Calculated properties

Task: estimate the r²SCAN+U result for NaW₂O₆ [Immm].
Answer: computed bandgap energy 0.00 eV

Q: What does HSE06 give for norbergite-type Fe₃BO₆?
A: The computed bandgap energy is 3.15 eV.